CsBi$_4$F$_{13}$ in I$\bar{4}$, #82 / r²SCAN / energy separation ΔE to the next valence band 0.09 eV
Sc$_2$PaMoO$_8$ in Cmmm, #65 / r²SCAN / average electron effective mass 8.30 m₀